an O vacancy with added N near the interface of amorphous SiO2 on amorphous InGaZnO4, 1.3 Å into the amorphous InGaZnO4 from interface 1; HISS (remark: one site in one model; a metastable level in HSE06; the passivant doesn't stay bonded at the defect; includes a wider rearrangement of the stack; the same calculation in HSE06 missed its lab check); transition level above valence band of amorphous InGaZnO4 (+3/+2): 2.52 eV